Within MEAM (force field), a (110)-oriented surface of Fe-Pd compound FePd3 (space group Pmmm, no. 47) (4.5-Å-thick slab) is found to have a surface energy γ of 1.65 J/m^2.
A (0001)-oriented surface of beta-tritin tetranitride (8.6-Å-thick slab) was studied in rev-vdW-DF2 (remark: doubtful: it includes the strain energy of another functional's geometry), where its surface energy γ equals 1.67 J/m^2.
Within DFT (PBE), a (11-20)-oriented surface of gallium aluminum nitride (Ga3AlN4) (space group P3m1, no. 156) (4.8-Å-thick slab) is found to have a surface energy γ of 1.85 J/m^2.
Within DFT-LDA, a (010)-oriented surface of indium monoantimonide (InSb) (space group Pmmn, no. 59) (12.2-Å-thick slab) (remark: doubtful) is found to have a surface energy γ of 0.41 J/m^2.
A (010)-oriented surface of Ni-Fe compound NiFe (space group Cmmm, no. 65) (10.8-Å-thick slab) was studied in DFT (PBE), where its surface energy γ equals 2.23 J/m^2.
The (100) surface of PtPdGeSi (space group Pmn21) (3.6 Å film) was studied in DFT (PBE), where its surface energy γ equals 0.89 J/m^2.
Within DFT (PBE), a (110)-oriented surface of Li3PS2Se2 (space group Fmm2, no. 42) (5.8-Å-thick slab) is found to have a surface energy γ of 0.27 J/m^2.
Within PW91, a (100)-oriented surface of β-manganese(IV) oxide (11.1-Å-thick slab) (remark: not the ground state) is found to have a surface energy γ of 1.03 J/m^2.
Within PW91, a (010)-oriented surface of ditantalum pentoxide (Ta2O5) (space group Cmmm, no. 65) (19.5-Å-thick slab) (remark: doubtful: it includes the strain energy of another functional's geometry) is found to have a surface energy γ of 0.56 J/m^2.
A (100)-oriented surface of Hf-Ni-Al compound Hf2Ni2Al (space group P4/mbm, no. 127) (10.5-Å-thick slab) was studied in DFT-LDA (remark: doubtful: it includes the strain energy of another functional's geometry), where its surface energy γ equals 2.73 J/m^2.
Within DFT (PBEsol), the (010) surface of Ti2HfCN2 (space group Imm2) (8.7 Å film) is found to have a surface energy γ of 1.60 J/m^2.
Within MEAM (force field), a (110)-oriented surface of Ni-Cu compound Ni2Cu3 (space group I4/mmm, no. 139) (3.5-Å-thick slab) is found to have a surface energy γ of 1.53 J/m^2.